AuCuSn2 (Pnnm), (001) surface, 6.5 Å film; PBEsol (remark: doubtful: it includes the strain energy of another functional's geometry); surface energy σ 0.9 J/m2
trigonal Te (P3121), (10-11) surface, 12.8 Å film; PBEsol; surface energy σ 0.3 J/m2
CoNi2(0001) slab (P-3m1), 18.0 Å film; LDA (remark: doubtful: it includes the strain energy of another functional's geometry); surface energy σ 2.4 J/m2
ordered In0.5Ga0.5As(100) slab (Pmn2_1), 6.2 Å film; PBE (remark: doubtful: it includes the strain energy of another functional's geometry); surface energy σ 0.5 J/m2